Simulation summary

r2SCAN meta-GGA gives a Sc-on-Ga substitution complexed with a Ga vacancy defect in wurtzite gallium nitride [P6<sub>3</sub>mc] (spin state with total moment 1 μB for defect charge -2 and 0 μB for defect charge -3) (remark: such values missed their lab check) an emission width at 0 K (hole capture at charge -3) of 0.30 eV.

DD-r²SCAN gives Fe on Si's site in diamond cubic Si [Fd-3m] (net spin 3 μB at charge +1 and 4 μB at charge 0) (remark: the spin is unsure; such values missed their lab check) an emission width at 0 K (electron capture at charge +1) of 0.09 eV.